First-principles data

(110) cadmium oxide surface (space group Pm-3n), 8.8 Å slab by LAK (remark: doubtful: it includes the strain energy of another functional's geometry) => surface energy 0.7 J/m2; vs measured: CdO (Fm-3m): mean surface energy = 0.5 J/m² (rough surface enthalpy from heat of dissolution of powder, heat of solution calorimetry)